Calculated properties

[hybrid DFT (HSE06)] Ba2AuCuAs2 (barium gold copper arsenide) (P-6m2, hexagonal) (remark: doubtful: it includes the strain energy of another functional's geometry): ΔHf = -0.98 eV per atom
[DFT (LDA)] alpha-NbPt3 (remark: doubtful: it includes the strain energy of another functional's geometry): ΔHf = -0.68 eV per atom
[DFT-PBEsol] Ca4Ag4Bi3Sb (I4mm): ΔHf = -0.60 eV per atom
[SevenNet-l3i5 (machine-learned potential)] Mo-Pd compound MoPd7 (P-6m2, hexagonal): ΔHf = -0.04 eV per atom